Computed values

Nb in Im-3m, in shear on (112) along [-1-11], other stresses relaxed; r²SCAN (remark: the structure may change to another form before the highest stress); bond length d of the most stretched Nb–Nb pair at a shear strain of 2.4%: 3.310 Å; bond length d of the most stretched Nb–Nb pair at a shear strain of 3%: 3.311 Å; bond length d of the most stretched Nb–Nb pair at a shear strain of 3.5%: 3.315 Å; bond length d of the most stretched Nb–Nb pair at a shear strain of 5.2%: 3.337 Å; bond length d of the most stretched Nb–Nb pair at a shear strain of 7%: 3.361 Å; bond length d of the most stretched Nb–Nb pair at a shear strain of 10.5%: 3.419 Å